In_P near the Al2O3/In-terminated InP(001) interface, 4.7 Å into the InP from interface 2, the lower cation-terminated (001) face of InP against Al2O3, at a site bonded to 4 In by HSE06 (remark: one site in one model; this method missed its lab check) → isotropic In-115 hyperfine coupling constant of the atom with the largest spin density, charge state +1 -153.4 MHz
near-interfacial In_i defect in an a-Al2O3/a-InGa3Zn2O8 stack, 5.7 Å into the amorphous InGa3Zn2O8 from interface 2, bonded to 6 O at charge +3, bonded to 1 In + 3 O at charge +1 by HSE06 (remark: one site in one model; this method missed its lab check) → isotropic In-115 hyperfine coupling constant of the atom with the largest spin density, charge state +2 6452.5 MHz
V_P near the HfO2/InP(001) interface with In termination, 4.9 Å into the InP from interface 2, the lower cation-terminated (001) face of InP against HfO2, at a site bonded to 4 In by HSE06 (remark: one site in one model; this method missed its lab check) → isotropic In-115 hyperfine coupling constant of the atom with the largest spin density, charge state -2 3568.0 MHz